Calculated properties

1. 4H-SiC (space group P6₃mc, no. 186), Os_Si center, 4H polytype, charge +2, spin 1, on the quasi-cubic site of Si, about C3v symmetry, nucleus: C with 3 Si at 1.92 to 1.94 Å and 1 Os at 1.94 Å, 1.94 Å from the atom with the most spin, mean of 3 alike: HSE A_iso(¹³C) -9.79 MHz, b(¹³C) (where A∥ = a + 2b) -2.08 MHz, local spin population from Voronoi analysis 0.065 electrons, Ns↑ − Ns↓ in the atom's PAW sphere -0.002 electrons, Np↑ − Np↓ in the atom's PAW sphere 0.020 electrons